| Compound | Symmetry | Case | Method | Remark | Result |
|---|---|---|---|---|---|
| Ge–N bond scission in GeF3-NH2 (oxidized Ge nitride surface cluster) by aqueous HF in the presence of H3O⁺ | - | extra explicit H2O: 3, etchant: 1 mol/L, preassociated, mechanism: associative | PBE0-D3(BJ)/SMD//B3LYP-D4 | this method missed its lab check | G_rel of TS4 (Ge-N scission, H transfer, T = 25 °C, isolated reactants as zero) 20.0 kJ/mol; free energy of the product complex with respect to the isolated reactants at 25 °C -100.6 kJ/mol |
| Al(C2H5)2I* → Al(C2H5)I* + C2H5* on aluminum-terminated D0₂₃-phase ZrAl3(110) | - | - | rev-vdW-DF2 | this method missed its lab check; no saddle, as the path falls straight to the products; a reactant or product has no intact minimum; further bonds break past the saddle | maximum energy along the proposed reaction path, relative to the gas-phase reactant -1.78 eV |
| zinc-blende GeSi | F-43m | O on Ge's site, ordered model, charge -1, 1 unpaired electron, O relaxed off the site, like an interstitial beside a vacancy, no free-carrier scattering | HSE06 (partly with r2SCAN force constants) + T-matrix and Boltzmann transport | the same calculation in r2SCAN missed its lab check on dopants that give free carriers; leaves out scattering by the defect's spin or reorientation; from a small supercell, whose images affect the defect strongly; the real, disordered material conducts heat much less well | lattice heat conductivity for 1 × 10¹⁷ defects per cubic centimetre at room temperature 132 W m-1 K-1; κL at room temperature with 1 × 10¹⁸ defects/cm³ 122 W m-1 K-1; κph (T = 300 K, n_def = 1 × 10¹⁹ cm⁻³) 83.6 W m-1 K-1; lattice contribution to the thermal conductivity at room temperature with 1 × 10²⁰ defects per cm³ 33.9 W m-1 K-1 |
| alpha-quartz silica | P3_221, No. 154 | Mg-Sn pair (Mg_Si–Sn_Si), charge -1, spin 1/2, about C1 symmetry, nucleus: Si with 4 O at 1.60 to 1.62 Å, 4.62 Å from the atom with the most spin | HSE06 | HSE06, which gave the structure, may spread the hole too far | atomic spin population (Voronoi partitioning) 0.000 electrons |
| 4H-silicon carbide | - | complex formed by a vanadium atom occupying a Si lattice site and a native C interstitial, 4H polytype, charge +2, spin 1/2, on the quasi-cubic site of Si, about Cs symmetry, nucleus: Si with 4 C at 1.87 to 1.88 Å, 3.27 Å from the atom with the most spin, mean of 2 alike | HSE06 | - | atomic spin population (Voronoi partitioning) 0.010 electrons; atomic s spin population ρs (PAW sphere) 0.003 electrons; Np↑ − Np↓ in the atom's PAW sphere 0.004 electrons; integrated d spin density inside the atomic PAW sphere 0.003 electrons |
| reaction Ni(iPr-amd)2* → Ni(iPr-amd)* + iPr-amd* on Al/Ni-terminated NiAl(110) precovered with 7.3 CH3 per nm² | - | 1.64 nm² cell, iPr-amd: N,N'-diisopropylacetamidinate | harmonic transition-state theory on r2SCAN+rVV10//rev-vdW-DF2 | the same calculation in rev-vdW-DF2 missed its lab check on clean surfaces' barriers; the barrier may be too high, as the path starts above the reactants' lowest state; only an estimate, as no saddle converged; may be too fast, as any rise to the separated fragments isn't counted | log10 k_fwd (s⁻¹) at 200 °C -14.2; log10 k_fwd (s⁻¹) at 300 °C -9.7; log10 k_fwd (s⁻¹) at 400 °C -6.5; log10 γ (reaction probability per gas-phase collision with the surface, no blocking by the layer, 300 °C) -18.6 |
| a single Au adatom on Mo(110) under 3% of biaxial tension | - | - | r2SCAN+rVV10 | - | distance to the closest Mo atom at the energetically most favorable site 2.69 Å; zad − z_top(clean) at the lowest-energy site 2.03 Å; atoms-in-molecules (AIM) charge at the lowest-energy site -0.61 e; absolute Hirshfeld spin moment of the adatom at its most stable site 0.00 Bohr magnetons |
| perovskite BaZrO3:In,Nb (1 In_Zr + 1 Nb_Zr per 8 f.u.) | - | lowest-energy arrangement found, stress-free, space group P-1, pseudocubic axes with a ≤ b ≤ c, single domain at 0 K, clamped strain | LDA | the same calculation in r2SCAN+rVV10 missed its lab check; its symmetry isn't settled | average static dielectric constant 55.1; εs along a 60.3; total (electronic + ionic) dielectric constant along b 45.6; zero-frequency relative permittivity for E ∥ c 59.3 |
| initially bare diamond(100), with symmetric dimers (2×1), after adsorbing 1.0 HF per nm² | - | 1.01 nm² cell | r2SCAN+rVV10 | r2SCAN+rVV10's magnetism here may be an artefact | avg. Bader partial charge prior to modification, surface C binding 1 added F -0.04 e; average Bader charge on surface C atoms with 1 added F, after surface modification 0.61 e; avg. C-C back bond length, surface before modification, intact bonds, surface C with 1 added F 1.470 Å; mean C–C back-bond length after modification, intact back bonds of surface C bonded to 1 added F 1.554 Å |
| molybdenum disulfide | - | Mo primary knock-on atom (PKA), 2H stacking, PKA with 6 bonded S, 150-atom cell, 0 K, lattice from r2SCAN+rVV10, launched along [-1 0.73 0.27 -0.02] (55° from a bonded neighbour), path 0.8 Å from the Mo atom 3.1 Å in front, one trajectory with 42.8 eV recoil energy | r2SCAN molecular dynamics | - | E_pot(t = 69.3 fs) − E_pot(perfect crystal) 29.50 eV; E_pot(t = 102.54 fs) − E_pot(perfect crystal) 32.03 eV; E_pot(t = 150.75 fs) − E_pot(perfect crystal) 27.58 eV; E_pot(t = 226.68 fs) − E_pot(perfect crystal) 27.30 eV; E_pot(t = 341.88 fs) − E_pot(perfect crystal) 27.05 eV; E_pot(t = 509.46 fs) − E_pot(perfect crystal) 24.58 eV |
| O2 adsorbed on bare IrO2(110) | - | coverage 0.83 per nm², intact | RPBE | the same calculation in r2SCAN+rVV10 missed its lab check; the thin slab distorts | E_ads (negative for stable adsorption) -1.23 eV |
| gaseous PH2SiH2Cl | - | - | ωB97X-D3(BJ) | - | molecular dipole moment 0.68 D |
| trimolybdenum silicide | Pm-3n, No. 223 | freestanding 0.74 nm (111) film, 11 atomic layers, symmetric Si termination | r²SCAN | - | electronic density of states at the Fermi energy, N(EF) 0.792 states/(eV atom) |
| Hf0.5Zr0.5O2 in the polar orthorhombic Pca2_1 phase | - | (011)-oriented film at +3% epitaxial strain, biaxial, one Hf16Zr16O64 special quasirandom structure, uniform switching in which polar layers become spacers and vice versa | r2SCAN+rVV10 | - | mean anion shift relative to the cation sublattice 0.502 Å; Z* of an anion averaged over its travel -1.91 e |
| S-for-N substitution at a threefold N bonded to three Ga, close to the interface between SiO2 and the polar faces of Al0.25Ga0.75N | - | d = 1.1 Å into Al0.25Ga0.75N, interface 2: N-polar Al0.25Ga0.75N(000-1)/SiO2 | HSE06 | one site in one model; this method missed its lab check | 17O isotropic hyperfine interaction at the main spin-bearing atom, charge state +1 -79.0 MHz |
| Ti_i in amorphous HfO2 | - | q = +3, average of the lowest-energy sites of the cells | r²SCAN | a learned potential made the glass | net atomic charge of Ti from Bader analysis 2.01 e; net spin moment 1 Bohr magnetons |
| the transition state for diffusion of H into the Si-terminated ZrSi2(021) surface | - | axes c < a < b, the most weakly bound atom of an adsorbed layer of 9.8 H atoms/nm² (6 per cell), with the others left on the surface, between its most stable site up to 2.58 Å deep and that 2.58 to 5.16 Å deep | rev-vdW-DF2 | - | maximal host-lattice displacement u_max produced jointly by all H atoms in the cell 0.25 Å; lattice distortion energy of the host per cell, induced by all H atoms together 0.59 eV |
| hexagonal La2O3 | P-3m1 | N on O's site, net spin 0 μB at charge +5 and 1 μB at charge +4 | DD-r2SCAN | an unsure charge correction | generalized coordinate change ΔQ, charge states +5/+4 3.59 amu^½ Å; maximum ionic displacement between the +5 and +4 charge states 0.17 Å |
| added helium atom in amorphous TaN | - | in one cell, at the most stable site, with nearby atoms N 2.38, N 2.52, N 2.53, N 2.58, Ta 2.64, N 2.67, N 2.70, Ta 2.77, Ta 2.87, Ta 3.02, Ta 3.12, Ta 3.12, Ta 3.18, Ta 3.35, Ta 3.36 Å away, without zero-point energy | RPBE on rescaled r2SCAN geometries | not checked against measurements; a learned potential made the glass | minimum solution energy per He atom, referenced to gaseous He 0.82 eV |
| amorphous HfO2 with 6.7 OH per nm² | - | band of the symmetric Hf-O stretch of OH bonded to two Hf (mixed with the Hf-O stretch of OH bonded to Hf; one mode per cell), 1.2 nm² cell | r2SCAN+rVV10 | one small patch, and a learned potential made the glass | mean bond distance of the stretching bonds 2.116 Å; Cartesian harmonic force constant k coupling the two atoms along their bond 7.9 eV/Å² |
| bare TiN(100) | - | O atom (in C5O5W; bonded to C) of the adsorbed product of the step W(CO)6 → W(CO)5* + CO*, coverage 0.86 per nm² | r2SCAN on r2SCAN+rVV10 geometries | the program warned about the relaxation's electronic state; the product may have lower forms | net Bader charge of the oxygen atom in the ground state -1.13 e |
| a-GeS2 | - | one triplet O2 molecule, deepest energy well in a single cell, centered 3.1 Å from the closest atom of the undisturbed matrix, with a closest contact of 3.09 Å between O and S | r2SCAN+rVV10 | not checked against measurements; a learned potential made the glass; the search can miss sites where the gas takes an electron or reacts | solution energy (relative to the free gas, negative if bound) -0.18 eV; zero-point energy correction to the solution energy 0.02 eV |
| amorphous mixed oxide of indium, gallium and zinc in the atomic proportions 3:1:2 | - | O atom (of a hydroxyl; neighbours Ga at 1.86 Å (which has 5 O), In at 2.11 Å (6 O); H at 1.015 Å; 1.01 Å from the defect) at interstitial H (charge +1; as a hydroxyl; nearest metals Ga at 2.3 Å, In at 2.7 Å, In at 2.7 Å, In at 2.9 Å and In at 2.9 Å), broadened by 1 eV, energy scale aligned to the experimental peak of ZnO | r2SCAN with half a core hole | such values missed their lab check; a learned potential made the glass; includes a lasting rearrangement of the glass | rising-edge energy at 0.25 Mb in the O K-edge absorption spectrum 533.35 eV; centroid energy of the O K-edge absorption spectrum between 528 and 548 eV 540.86 eV; oxygen K-edge absorption peak energy (1st of 2 peaks) 541.7 eV; O K-edge absorption peak energy (2nd of 2 peaks) 545.5 eV |
| a free-standing (-111) film of 6 cation layers cut from monoclinic (P21/c) ZrO2 | - | with 2 H2O taken up on each face, doped with 2 Y for Zr and 1 O vacancy per 44 Å² cell, dopants in the second cation layer | r2SCAN+rVV10 | not checked against measurements | doping reaction energy (reactant: bixbyite Y2O3, by-product: monoclinic ZrO2) 0.484 eV per Y |